According to MACE-MPA-0+D3(BJ) (machine-learned potential), La3ScN2O3 (Cm) has a formation energy of -2.60 eV per atom.
At the r2SCAN+rVV10 level, Ti2Nb2CN3 (P4mm) shows a formation energy of -1.46 eV per atom.
According to WC, Ba₃La₄O₉ (R3) (remark: doubtful: it includes the strain energy of another functional's geometry) has a formation energy of -3.21 eV per atom.
According to MACE-MPA-0 (machine-learned potential), Cs₄Ag₂PAs (Amm2) has a formation energy of -0.33 eV per atom.
According to PET-MAD-S 1.6 (machine-learned potential), BaTa2S6 (C2/m) has a formation energy of -1.36 eV per atom.
According to MACE-MPA-0 (machine-learned potential), Rh₂In₂Sn (P4/mbm) has a formation energy of -0.27 eV per atom.
At the DFT-PBEsol level, ordered Ta₂W₀.₅Mo₂.₅ (P4/mmm) shows a formation energy of -0.17 eV per atom.
According to DFT-PBEsol, Zr₃TaAl₂C₂ (Cm) has a formation energy of -0.70 eV per atom.
At the DFT-PBEsol level, ZrNiGe (Pnma) shows a formation energy of -0.86 eV per atom.
According to PET-MAD-S 1.6 (machine-learned potential), Cu₃AgAl₃ (P1) has a formation energy of -0.08 eV per atom.
At the PET-OMat-S (machine-learned potential) level, Ni2AgAl3 (P3m1) shows a formation energy of -0.19 eV per atom.
According to DFT-r2SCAN, NiNbO₄ (C2/m) has a formation energy of -2.04 eV per atom.